Simulation summary

DFT (LDA) gives Ag2HgSiSe3Te in Cm ((010) biaxial strain, ε∥ = +1.5%, ε⊥ = 0) a DOS within ~0.2 eV of EF of 0.066 states/eV per atom. DFT-r2SCAN gives PtPd5 in C2/m a DOS within ~0.2 eV of EF of 2.001 states/eV per atom. DFT-PBEsol gives TiPd5Si in P4/mmm a DOS within ~0.2 eV of EF of 0.433 states/eV per atom, a shear modulus (VRH average) of 82.21 GPa, a Hill-averaged Young's modulus of 216.8 GPa, an elastic stiffness constant C11 of 282.5 GPa, an elastic stiffness constant C12 of 168.1 GPa and an elastic stiffness constant C13 of 146.9 GPa. DFT (LDA) gives Ba3Ga2Ge2 in Immm a DOS within ~0.2 eV of EF of 0.496 states/eV per atom. HISS gives potassium tantalum aluminum oxide (K2TaAlO6) in Fm-3m (under uniaxial strain of -4.5% in the [001] direction) a DOS within ~0.2 eV of EF of 0.438 states/eV per atom, an E_strain of 23.25 meV atom⁻¹ and a tension-positive uniaxial stress of -15.54 GPa. DFT-r2SCAN gives Ni4CuAl3 in P4/mmm (on the lattice of Ni4AuAl3) a DOS within ~0.2 eV of EF of 0.551 states/eV per atom. AM05 predicts that HfMoSi3C5 in P3m1 (remark: doubtful: the average over energy may be far from the value at the Fermi level itself, and can even change the other way) has a DOS within ~0.2 eV of EF of 0.371 states/eV per atom. DFT (LDA) gives Ta5Mn4Ni intermetallic in P4/mmm (at p = 12 GPa) a DOS within ~0.2 eV of EF of 0.570 states/eV per atom. LDA (VWN) gives MnIr2 in Cmcm (remark: not the ground state; doubtful) a DOS within ~0.2 eV of EF of 0.977 states/eV per atom. DFT-PBEsol predicts that orthorhombic Ag3Sn (+3% shear deformation between [010] and [001]) has a DOS within ~0.2 eV of EF of 0.278 states/eV per atom, an E_strain of 1.446 meV atom⁻¹ and a shear stress σs of 0.840 GPa. HISS predicts that W3Au intermetallic in Pm-3n (under uniaxial strain of +1.6% in the [111] direction) (remark: doubtful) has a DOS within ~0.2 eV of EF of 0.560 states/eV per atom. HSE12s gives barium platinum palladium phosphide (Ba2Pt2Pd2P3) in I-4m2 (with the lattice vectors of Ca2Pt2Pd2P3) a DOS within ~0.2 eV of EF of 0.284 states/eV per atom. DFT-PBEsol gives D022 niobium trialuminide in I4/mmm (+2.25% shear deformation between [100] and [001]) a DOS within ~0.2 eV of EF of 0.163 states/eV per atom, a mean Fermi speed of 2.905 10⁵ m/s, an E_strain of 2.724 meV atom⁻¹ and a shear stress σs of 2.477 GPa. DFT-PBEsol predicts that In2AsP in P4/mmm has a DOS within ~0.2 eV of EF of 0.572 states/eV per atom. SCAN gives cobalt monoboride (CoB) in P-6m2 a DOS within ~0.2 eV of EF of 0.397 states/eV per atom and a mean Fermi speed of 2.270 10⁵ m/s. DFT-PBEsol gives WMoGeSi3 in P4mm (+0.75% (001) biaxial strain) a DOS within ~0.2 eV of EF of 0.100 states/eV per atom, an E_strain of 2.272 meV atom⁻¹ and a mean in-plane stress (negative in compression) of 3.608 GPa. LDA (VWN) predicts that W6PtRh intermetallic in P4/mmm has a DOS within ~0.2 eV of EF of 0.905 states/eV per atom. DFT-r2SCAN predicts that V2MoC2 in Cmc21 has a DOS within ~0.2 eV of EF of 0.543 states/eV per atom. SOGGA11 gives PdNi3Au3In3 intermetallic in P3m1 ((0001) biaxial strain, ε∥ = -2.4%, ε⊥ = 0) a DOS within ~0.2 eV of EF of 0.539 states/eV per atom, an E_strain of 19.15 meV atom⁻¹ and a mean in-plane stress (negative in compression) of -6.917 GPa. DFT (LDA) gives CoAl3 in P63/mmc (+1.5% uniaxial strain along [0001]) a DOS within ~0.2 eV of EF of 0.208 states/eV per atom, an E_strain of 2.759 meV atom⁻¹ and a tension-positive uniaxial stress of 4.282 GPa. DFT-r2SCAN predicts that Ti3Ru5 intermetallic in P4/mmm has a DOS within ~0.2 eV of EF of 0.771 states/eV per atom, a shear modulus (VRH average) of 111.5 GPa, a Hill-averaged Young's modulus of 289.8 GPa, an elastic stiffness constant C11 of 419.8 GPa, an elastic stiffness constant C12 of 154.2 GPa and an elastic stiffness constant C13 of 156.6 GPa. mBEEF gives CrRh3 in Pm-3m a DOS within ~0.2 eV of EF of 0.921 states/eV per atom, a mean Fermi speed of 5.164 10⁵ m/s, a DOS spin polarization near EF of 22.85 % and a max. atomic spin moment ms of 2.835 μB. DFT-r2SCAN gives lithium platinum palladium antimonide (LiPt4PdSb) in P4/mmm a DOS within ~0.2 eV of EF of 0.561 states/eV per atom. DFT-PBEsol predicts that CoPd4Ni2Ag intermetallic in P4mm has a DOS within ~0.2 eV of EF of 1.206 states/eV per atom, a DOS spin polarization near EF of -69.05 % and a max. atomic spin moment ms of 2.000 μB.